Calculated properties

* CoAl5 [I4/mcm, tetragonal], Cu at the Co position, 1 in 4: hybrid DFT (HSE06) density of states within about 0.4 eV of the Fermi level 0.252 states/eV per atom
* HfZrSn6S16 [Cm, monoclinic]: r2SCAN+D3(BJ) formation energy -0.90 eV per atom
* ordered TaW4.5Mo0.5, slab cut parallel to the (10-10) plane, about 8 Å thick ({211} on the underlying cubic axes): hybrid DFT (HSE06) calculated band gap 0.00 eV
* Au2Cu3 [R-3m]: PET-MAD-S 1.6 (machine-learned potential) volume 14.8 Å³ per atom
* LaB2C [R-3m]: hybrid DFT (HSE06) density of states within about 0.4 eV of the Fermi level 0.227 states/eV per atom
* BaIr4Si4 [I4/m, tetragonal], Sb at the Si position, 1 in 12: DFT (r2SCAN) substitution energy 2.19 eV
* LaPtPdIn [P-6m2, hexagonal], Ag at the Pt position, 1 in 8: DFT (r2SCAN) density of states within about 0.4 eV of the Fermi level 0.485 states/eV per atom
* HfTiCu2Ge4 [P4mm, tetragonal], neutral missing Hf atom, 32-atom cell: hybrid DFT (HSE06) density of states within about 0.4 eV of the Fermi level 0.334 states/eV per atom
* Co2Al3 [R-3m, rhombohedral]: MACE-MPA-0 (machine-learned potential) formation energy -0.23 eV per atom
* AgAl7 [Fm-3m, cubic], Zn at the Al position (next to 2 Ag and 10 Al), 1 in 28: DFT (r2SCAN) substitution energy 0.14 eV
* ordered Hf0.2Ti0.8N [I4/mmm, tetragonal]: DFT (PBEsol) (remark: without LO-TO splitting) highest zone-center phonon frequency 635 cm⁻¹
* MoPbO4 [I41md, tetragonal]: hybrid DFT (HSE06) (remark: doubtful: it includes the strain energy of another functional's geometry) formation energy -1.49 eV per atom [measured: MoPbO4 (wulfenite, I41/a): formation enthalpy = -1051.9 kJ/mol (298.15 K)]
* K3Nb2BiO9 [P-3m1, trigonal], N at the O position (next to 2 Nb), 1 in 18: hybrid DFT (HSE06) calculated widest gap near the Fermi level 0.751 eV, calculated gap between filled and empty levels 0.000 eV, net spin moment of the cell 1 μB, largest spin moment on one atom 0.638 μB
* (10-10)-oriented SnHgS2 surface [P-3m1, trigonal], 12.6 Å film: SOGGA ionization potential 5.36 eV
* TiWRu3Co3 [P-4m2], Zr substituting for Ti, 1 in 4: DFT (PBEsol) substitution energy 0.39 eV
* Nb (columbium), slab cut parallel to the (001) plane, about 14 Å thick, with Ti for the outermost Nb: rMS-RPBEl (remark: doubtful) work function 3.79 eV